formula	symmetry	system	theory	remark	result
tetragonal LaVO4	I41/amd	V on La's site, in the growth that favours it most	r2SCAN with HSE06 band edges	-	E_f(q = +1, EF = E_VBM) -0.29 eV; E_f(q = 0, EF = E_VBM) 2.41 eV; E_f(q = -1, EF = E_VBM) 5.80 eV
barium nickel oxide (BaNiO2)	Cmcm	manganese-for-nickel substitution, in the growth that favours it most	r2SCAN with HSE06 band edges	-	E_f(q = +1, EF = E_VBM) -0.35 eV; E_f(q = 0, EF = E_VBM) 0.92 eV
CaAs2O6	P-31m	C on O's site, in the growth that favours it most	r2SCAN with HSE06 band edges	further charges may be stable	E_f(q = +2, EF = E_VBM) 0.12 eV
Bi3SbO7	P-1	tungsten-for-antimony substitution, site 1a at 0 0 0, in the growth that favours it most	r2SCAN with HSE06 band edges	-	E_f(q = +1, EF = E_VBM) -1.91 eV; E_f(q = 0, EF = E_VBM) 0.71 eV; E_f(q = -1, EF = E_VBM) 3.64 eV